DFT results

Compound, System, Theory, "Length of the F–Hf bond formed in the reaction, in the product geometry [Å]", "Length of the Si–O bond formed in the reaction, in the product geometry [Å]"
uncovered monoclinic HfO2 (-111), "ligand transfer O* + SiF4 → O-SiF3* + F*, which hands F to a top Hf atom (originally bonded to 6 O), 1.31 nm² supercell", r2SCAN+rVV10, 1.93, 1.59